{"formula": "trigonal InAuCo", "sg": "No. 156", "xc": "MACE-MPA-0 (machine-learned potential)", "volume [A^3/atom]": 17}
{"formula": "orthorhombic Ti₂HfN (100)", "sg": "No. 65", "case": "11.4 Å film", "xc": "DFT-HSE06", "calculated VBM–CBM gap [eV]": 0.0}